{"compound": "amorphous Ga-Zn-O with Ga:Zn = 1:5", "system": "H atom (of a hydroxyl; nearest O at 0.979 and 1.99 Å; its O has Ga at 1.93 Å (which has 4 O), Zn at 2.12 Å (4 O), Zn at 2.37 Å (3 O)) at interstitial H (charge -1; as a hydroxyl; nearest metals Zn at 2.3 Å, Zn at 2.4 Å, Ga at 2.5 Å, Zn at 2.5 Å and Zn at 2.6 Å)", "method": "r2SCAN", "remark": "such values missed their lab check, which had only other elements; a learned potential made the glass; it may ionize in a larger cell; metals trap two of the electrons, and in HSE06 such forms are almost never as stable as charge +1; includes a lasting rearrangement of the glass", "quadrupole coupling C_Q of ²H [MHz]": 0.250, "field-gradient asymmetry η": 0.02}
{"compound": "a-InGaZnO4 at a low density of 5.53 g/cm³", "system": "H atom (neighbours Ga at 1.64 Å (which has 3 O), In at 2.11 Å (5 O); nearest O at 2.73 and 2.76 Å) at an O vacancy holding two H (charge 0; as two H on metals; the missing O was bonded to 3 In and 1 Ga; nearest metals Ga at 1.9 Å, In at 2.3 Å, In at 2.4 Å, In at 2.8 Å and In at 3.6 Å)", "method": "HSE06 on r2SCAN geometries", "remark": "such values missed their lab check, which had only other elements; a learned potential made the glass; includes a lasting rearrangement of the glass", "quadrupole coupling C_Q of ²H [MHz]": 0.064, "field-gradient asymmetry η": 0.31}